## TiMo3S8 (space group Pmm2), neutral O interstitial, 24-atom cell
PBEsol results
mean density of states in a window of roughly ±0.4 eV centred on E$_{F}$: 0.240 states/eV per atom

## 9R-RuBaO$_{3}$
r2SCAN+D3(BJ)-ATM results
mean density of states in a window of roughly ±0.4 eV centred on E$_{F}$: 0.587 states/eV per atom

## monoclinic AuIrRhRuMg$_{4}$ (space group P2/m, #10)
optB88-vdW results
mean density of states in a window of roughly ±0.4 eV centred on E$_{F}$: 0.720 states/eV per atom

## NiCu8Al3 (space group C2), Au substituting for Cu (site 5 of 5), 1 in 32
vdW-DF2 results
mean density of states in a window of roughly ±0.4 eV centred on E$_{F}$: 0.338 states/eV per atom

## monoclinic ZnSn$_{6}$CdO$_{8}$ (space group Pm, #6), neutral Sn monovacancy (V$_\text{Sn}$) (site 2 of 6), 32-atom cell
r2SCAN+D3(BJ) results
mean density of states in a window of roughly ±0.4 eV centred on E$_{F}$: 0.093 states/eV per atom

## hexagonal CoMn$_{3}$ (space group P6$_{3}$/mmc, #194)
mBEEF results
mean density of states in a window of roughly ±0.4 eV centred on E$_{F}$: 1.099 states/eV per atom

## monoclinic Pt$_{3}$Ti$_{4}$ZrSi$_{8}$ (space group Pm, #6)
LDA results
mean density of states in a window of roughly ±0.4 eV centred on E$_{F}$: 0.542 states/eV per atom

## tetragonal Al$_{5}$Co$_{4}$V (space group P4/mmm, #123), neutral vanadium monovacancy (v$_\text{V}$), 40-atom cell
HSE06 results
mean density of states in a window of roughly ±0.4 eV centred on E$_{F}$: 0.248 states/eV per atom